PrB₄ in P4/mbm, No. 127
functional: r²SCAN
bulk modulus: 178 GPa

Ti6N5 in C2/m
functional: r²SCAN
density ρ: 5.23 g cm⁻³
ΔE vs. competing phases: -31 meV atom⁻¹
cohesive energy Ec: 6.59 eV/atom
total density of states (TDOS) at EF: 0.45 per eV per atom

SnHfBa₂O₆ in Fm3̄m, No. 225
functional: a search for surface states (r2SCAN)
computed total extent of surface states into the band gap: 2.31 eV
computed energy by which filled surface states extend into the bandgap: 0.60 eV
computed intrusion of empty surface bands into the bulk gap: 1.70 eV

Al₂HfSc₂C₄ in R3̄m, No. 166, (0001) slab
functional: r²SCAN
remark: on (0001), C next to Al, H to C
EFS(CH₄ dissociation, adjacent fragments, r²SCAN): 0.04 eV

Si₅O₂₅As₆ in R3̄, No. 148
functional: r2SCAN+rVV10
formation energy: -1.96 eV/atom

Au₂Rh₃Sc in P3̄m1, No. 164
functional: r²SCAN
net magnetic moment μ: 0.00 Bohr magnetons per atom

spinel CdY₂Se₄
functional: DD-r2SCANH with spin-orbit coupling
bandgap difference (lowest direct − fundamental, DD-r2SCANH): 0.00 eV

Sb4SiTe7 in P-3m1
functional: r2SCAN+D4
density ρ: 6.19 g cm⁻³
ΔE vs. competing phases: 66 meV atom⁻¹

InRb₇Br₄F₄ in R3m, No. 160
functional: r²SCAN
volume: 30.5 Å^3/atom

SnZrSeS₂ in Pnma, No. 62
functional: r2SCAN+rVV10
density ρ: 4.72 g cm⁻³
ΔE vs. competing phases: 10 meV atom⁻¹
cohesive energy Ec: 4.90 eV/atom

Hf₈Sc₆RbCsN₁₆ in P2/m, No. 10
functional: r²SCAN
remark: with most of the surface rearranged
area fraction of the dominant facet family in the Wulff shape: 90 %
Wulff shape flatness: 19.19
elongation ratio of the Wulff shape: 1
Wulff crystal sphericity: 0.30

Lu₂BaS₄ in Pnma, No. 62
functional: r²SCAN
formation energy: -2.43 eV/atom

Mg₃Ge₃V₂O₁₂ in R3, No. 146
functional: r2SCAN+U
bulk modulus: 195 GPa

Co₃₁Mn₃₂ in Im3̄m, No. 229
functional: r²SCAN
volume: 11.6 Å^3/atom

Al₅Cu₂Y in Immm, No. 71
functional: r²SCAN
volume: 16.7 Å^3/atom

(H3O)Cd(HCl)I2Cl in C2/m
functional: r2SCAN+rVV10
net magnetic moment μ: 0.00 Bohr magnetons per atom